At the DFT-PBEsol level, InAlGa2O6 (R3) shows an excess enthalpy over a mechanical mixture of R3 InGa3O6 and R3 InAl3O6 of 1.934 meV atom⁻¹.